First-principles data

When SrCu3Si2 (space group P6_3/mmc, hexagonal) is calculated with r²SCAN+rVV10, the electronic density of states near the Fermi level (within about 0.4 eV) is 0.362 states/eV per atom.

We ran r2SCAN on a neutral hafnium antisite on the molybdenum site in Hf4MoPd3 (space group P4/mmm, tetragonal) (32 atoms per supercell) and found that its electronic density of states near the Fermi level (within about 0.4 eV) is 0.820 states/eV per atom.

When NaMo6Se8 (space group R-3) is calculated with r2SCAN, the electronic density of states near the Fermi level (within about 0.4 eV) is 0.471 states/eV per atom.

We ran r²SCAN+rVV10 on neutral oxygen at an interstitial site in RuCuZn2 (space group C2/m, monoclinic) (36 atoms per supercell) and found that its electronic density of states near the Fermi level (within about 0.4 eV) is 0.536 states/eV per atom.